DFT results

When lithium orthothiogermanate (space group Pnma, No. 62) (metal: Li) is calculated with r2SCAN+rVV10, the reductive stability limit versus lithium metal is 1.81 V, the Li capacity of the first reduction step is 469 mAh/g, the anodic limit vs. Li is 2.37 V and the specific capacity for lithium removal in the first oxidation step is 234 mAh/g.

When wolframite-type manganese(II) molybdate (metal: Li) is calculated with r2SCAN, the reductive stability limit versus lithium metal is 2.41 V and the Li capacity of the first reduction step is 100 mAh/g.